Calculated properties

amorphous InGaZnO4 (cooled at 270 K/ps), Ga atom (with a share of the trapped electrons; neighbours O at 1.87, 1.91 and 1.91 Å; nearest metal In at 2.88 Å; 1.59 Å from the defect) at an O vacancy (charge 0; the missing O was bonded to 2 In, 1 Ga and 1 Zn; nearest metals Ga at 1.6 Å, In at 1.9 Å, Zn at 2.0 Å, In at 2.3 Å and In at 3.6 Å) by r2SCAN (remark: not checked against measurements; a learned potential made the glass; with the core hole its sign may differ) → initial-state Ga 1s core-level shift (CLS) from the mean Ga binding energy in the defect-free film 0.13 eV, initial-state gallium 1s core-electron binding energy minus that of the same atom without the defect 0.28 eV